* ordered MoS0.25Se1.75 (Pm): GFN1-xTB (tight binding) (remark: doubtful: it relaxed to a cell whose proportions differ from the given one's by over 8%) conduction-band effective mass 1.01 m0
* W4S3Se4Te (Cm), -1.6% uniaxial strain along [010]: rev-vdW-DF2 (remark: doubtful) conduction-band effective mass 0.49 m0
* Mg2SnSe3 (Immm): PBE+D3(BJ) conduction-band effective mass 0.29 m0
* 4H-CdTe (P63mc): GGA-PBEsol conduction-band effective mass 0.06 m0; vs measured: CdTe (F-43m): electron mass = 0.11 m_e (density-of-states)
* ScNbO4 (P-4m2): revTPSS (remark: doubtful) conduction-band effective mass 0.62 m0
* moganite (SiO2) (C2/c), -1% uniaxial strain along [001]: r²SCAN conduction-band effective mass 0.49 m0; vs measured: SiO2 (amorphous): electron mass = 0.5 m_e (film, tunnelling effective mass, thermally grown thin oxide, Fowler-Nordheim tunnelling)
* Tl6SiGeF14 (Cmmm), at 6 GPa: GGA-PBEsol (remark: doubtful) conduction-band effective mass 0.47 m0
* ordered Sb2S1.5Se1.5 (Pmc21): PBE+D3(BJ) conduction-band effective mass 0.39 m0
* CsPbBrCl2 perovskite (P4/mmm), -2% biaxial strain in the (100) plane: r²SCAN conduction-band effective mass 0.21 m0
* MnO (R-3m), +1% uniaxial strain along [11-20]: SCAN conduction-band effective mass 0.33 m0
* Ca2PH (P-6m2), at 6 GPa: SCAN conduction-band effective mass 1.39 m0
* cubic PbTiO3: r²SCAN (remark: doubtful) conduction-band effective mass 0.72 m0